Calculated properties

AlScGaInO6 [Cm, #8] by GGA-PBE (remark: doubtful: it includes the strain energy of another functional's geometry) => ΔH_mix relative to InGaAl2O6 (Cm) and InGaSc2O6 (Cm) -41.48 meV atom⁻¹